First-principles data

La on the Al site of an amorphous Al2O3 film stacked between Ru(0001) electrodes, 4.1 Å from the electrode's outer plane at interface 1, in the amorphous Al2O3, at a site bonded to 5 O, 10.5×10¹³ per cm² | r2SCAN (remark: one site in one model; the defect moves or rebonds away from this site; only its sign was checked against measurements) | electron injection barrier shift (positive = EWF increase) 0.29 eV
Si on Ta's site in a stack of amorphous Ta2O5 between TiN(001) electrodes with 5.2 more O per nm², 2.7 Å from the electrode's outer plane at interface 1, at a site bonded to 1 N + 6 O, 8.6×10¹³ per cm² | LAK (remark: one site in one model; only its sign was checked against measurements) | electron injection barrier shift (positive = EWF increase) -0.15 eV
Y replacing Hf in the Mo(110)/m-HfO2(010)/Mo(110) MIM stack, 2.6 Å from the electrode's outer plane at interface 1, at a site bonded to 1 Mo + 5 O, 9.4×10¹³ per cm² | HSE06 (remark: one site in one model; only its sign was checked against measurements) | electron injection barrier shift (positive = EWF increase) 0.10 eV
Mg_Hf in an amorphous HfO2/amorphous SiO2 stack between TiN(001) electrodes with 1.7 excess O per nm², 2.5 Å from the electrode's outer plane at interface 1 (with the amorphous HfO2), at a site bonded to 1 N + 6 O, 8.6×10¹³ per cm² | r2SCAN (remark: one site in one model; only its sign was checked against measurements) | electron injection barrier shift (positive = EWF increase) 0.30 eV
amorphous Al2O3 MIM capacitor with (110)-oriented Mo electrodes, 6.2 added O atoms per nm² and one Mo replaced by W, in the electrode's outer plane at interface 1, at a site bonded to 6 Mo + 3 O, 8.9×10¹³ per cm² | r2SCAN (remark: one site in one model; another form of the defect shifts it differently; only its sign was checked against measurements) | electron injection barrier shift (positive = EWF increase) -0.01 eV